Within PET-MAD-S 1.6 (machine-learned potential), P$_{\mathrm{Se}}$ (site 2 of 2) in Y$_4$InSe$_3$ (No. 139) (1 out of 15) is found to have a substitution energy of 0.22 eV.
Zn substituting for Hg (site 1 of 2) in MgHgSe2 (P1) (1 in 8) was studied in DFT (PBEsol), where its substitution energy equals -0.86 eV.
Within SCAN+rVV10, Ti$_{\mathrm{Ru}}$ in B20 RuGe (1 out of 16) (remark: doubtful: it includes the strain energy of another functional's geometry) is found to have a substitution energy of -0.69 eV.
Zn substituting for Fe (next to 2 Fe and 10 Mn) in Mn13Fe3 (Amm2) (1 in 6) was studied in BEEF-vdW (remark: doubtful: it includes the strain energy of another functional's geometry), where its substitution energy equals 7.27 eV.
Y substituting for Sc in ScAu (Pm-3m) (1 in 16) was studied in HSE06 hybrid DFT, where its substitution energy equals 0.06 eV.
Within DFT (PBEsol), I substituting for Te (next to 3 K, 1 Sc and 2 Y) in K2YScTe4 (P2/m) (1 in 16) is found to have a substitution energy of 0.02 eV.
As$_{\mathrm{S}}$ in CuHfNS (No. 166) (1 out of 8) was studied in optB86b-vdW (remark: doubtful: it includes the strain energy of another functional's geometry), where its substitution energy equals 1.91 eV.
Au$_{\mathrm{Ag}}$ (site 3 of 4) in Ag$_7$Al (No. 47) (1 out of 28) was studied in DFT (PBEsol) (remark: doubtful), where its substitution energy equals -0.15 eV.
As substituting for Te in Pt2Se3Te (P2/m) (1 in 4) was studied in rev-vdW-DF2 (remark: doubtful: it includes the strain energy of another functional's geometry), where its substitution energy equals 0.10 eV.
Sr$_{\mathrm{La}}$ in LTO lanthanum cuprate (1 out of 8) was studied in DFT (PBEsol), where its substitution energy equals 1.95 eV.
Cd substituting for Au in Pd2AuIn (P4/mmm) (1 in 8) was studied in PET-OMat-S (machine-learned potential), where its substitution energy equals 0.01 eV.
Rh substituting for Sr (17-fold site) in β-Sr2SiO4 (P21/c) (1 in 8) was studied in TPSS (remark: doubtful: it includes the strain energy of another functional's geometry), where its substitution energy equals 8.17 eV.
Ni$_{\mathrm{Co}}$ in TiCo$_4$Pt (No. 216) (1 out of 16) was studied in r2SCAN meta-GGA (remark: doubtful), where its substitution energy equals -0.01 eV.
Ge substituting for Ga (site 1 of 2) in BaSrGa2Al2 (P4mm) (1 in 8) was studied in PET-MAD-S 1.6 (machine-learned potential), where its substitution energy equals -0.14 eV.
Zr$_{\mathrm{Ca}}$ in CaYS$_2$ (No. 194) (1 out of 8) was studied in HSE06 hybrid DFT, where its substitution energy equals 1.70 eV.
Al substituting for B in CuBS2 (I-42d) (1 in 10) was studied in TM (remark: doubtful: it includes the strain energy of another functional's geometry), where its substitution energy equals -1.30 eV.